Calculated properties

formula, theory, remark, result
single S atom on suspended graphene containing a double vacancy, rev-vdW-DF2 on r²SCAN+rVV10 geometries, barely checked against measurements, lowest-energy-site energy relative to adsorption on the pristine layer -4.86 eV
one C atom on free-standing graphene with a single C vacancy, HSE06-D3(BJ) on r²SCAN+rVV10 geometries, barely checked against measurements, lowest-energy-site energy relative to adsorption on the pristine layer -15.10 eV
single In atom on unsupported monolayer hexagonal BN with one B vacancy at 2% equibiaxial tensile strain, r²SCAN+rVV10, this method missed its lab check, "most favorable site energy, adatom on the perfect sheet as reference -5.63 eV; ΔETS for passing through the sheet (ref. adatom on pristine sheet) -4.92 eV"
"single Cl atom on free-standing nanoporous graphene (one hexagon of six C atoms removed, 6 pore-edge atoms substituted by N)", rev-vdW-DF2 on r²SCAN+rVV10 geometries, barely checked against measurements, lowest-energy-site energy relative to adsorption on the pristine layer 0.36 eV
one Y atom on free-standing monolayer 1H-MoS2 with O substituting both S atoms of one column, rev-vdW-DF2 on r²SCAN+rVV10 geometries, the same calculation in r2SCAN+rVV10 missed its lab check, "most favorable site energy, adatom on the perfect sheet as reference -1.24 eV"
"Pb adatom on a free-standing 1T-PtS2 monolayer with a nearest-neighbour S divacancy across the layer, one vacancy in the top and one in the bottom face", RPBE on r²SCAN+rVV10 geometries, the same calculation in r2SCAN+rVV10 missed its lab check; the empty opening is metastable, "most favorable site energy, adatom on the perfect sheet as reference -1.95 eV; ΔETS for passing through the sheet (ref. adatom on pristine sheet) 0.33 eV"
one C atom on free-standing monolayer 1H-WS2 with one S vacancy in the upper face, r²SCAN+rVV10, r2SCAN+rVV10 missed the one such barrier measured; bonds of the sheet break open, "saddle-point energy for passage through the sheet, relative to the pristine-sheet adatom -0.04 eV"